First-principles data

Calculations on a free-standing (100) film of 8 cation layers cut from tetragonal (P42/nmc) HfO2 (indexed on a 3.6 × 3.6 × 5.2 Å cell, with 3 HF taken up on each face per 37 Å² cell) with LDA on r2SCAN+rVV10 geometries (remark: not checked against measurements; it may have no barrier to the lower form; sensitive to the arrangement of H; only metastable) yield an abs(E_vac(top face) − E_vac(bottom face)) of 0.00 eV.
With PBEsol on r2SCAN+rVV10 geometries, we obtain for a slab model of the monoclinic Hf₀.₅Zr₀.₅O₂ (001) surface (P21/c, free-standing, 6 cation layers) (Hf and Zr on alternating planes, each surface covered with 3 H₂O per 27 Å² cell) (remark: not checked against measurements; some molecules are loosely bound and turn easily; sensitive to the arrangement of H) an abs(E_vac(top face) − E_vac(bottom face)) of 0.21 eV.